GeSiO4 (P21), +2% biaxial strain in the (001) plane by LDA -> a 4.991 Å, unit cell dimension b 5.018 Å, lattice parameter c 6.879 Å, mass per unit volume 3.175 g/cm^3, ⟨dNN⟩ 1.657 Å, minimum first-shell distance around O 1.612 Å
hexagonal YPbAsI2 (P-6m2) by optB88-vdW (remark: doubtful) -> me* 1.21 m0
Sc3AlC (Pm-3m), on the lattice of Ti3AlC by revPBE (remark: doubtful) -> average DOS within approximately ±0.2 eV of the Fermi level 0.219 states/eV per atom
Al2AsN (Cm), +1% biaxial strain in the (010) plane by r²SCAN -> a 13.02 Å, unit cell dimension b 3.537 Å, lattice parameter c 6.179 Å, mass per unit volume 3.746 g/cm^3, ⟨dNN⟩ 2.060 Å, minimum first-shell distance around N 1.893 Å
monoclinic Mg2CdZn3O6 (Cm) by HSE06@PBE -> computed energy gap 2.80 eV
tetragonal NbCo2Al (P4/mmm) by LDA -> average DOS within approximately ±0.2 eV of the Fermi level 0.738 states/eV per atom, mean Fermi velocity ⟨vF⟩ 3.835 10⁵ m/s
FeCoMnNi (Pmmm), -1% uniaxial strain along [100] by LDA -> average DOS within approximately ±0.2 eV of the Fermi level 1.517 states/eV per atom, mean Fermi velocity ⟨vF⟩ 2.362 10⁵ m/s, spin polarisation of the electronic states near the Fermi level 37.00 %, max. atomic spin moment ms 1.560 μB
2H-WTe2 (P63/mmc), +1.5% biaxial strain in the (0001) plane by PBE (remark: doubtful) -> me* 0.46 m0